First-principles data

orthorhombic ordered TiBr$_{2.5}$Cl$_{0.5}$ (Amm2, no. 38), cell parameters taken from Zr$_{2}$Br$_{5}$Cl; r2SCAN+D3(BJ) (remark: doubtful: two programs disagree under rVV10); magnetic moment per atom: 0.25 μB/atom
cubic InPt$_{7}$ (Fm-3m, no. 225); N12-SX (remark: doubtful); density of electronic states g(E) within roughly 0.2 eV on either side of the Fermi level: 0.949 states/eV per atom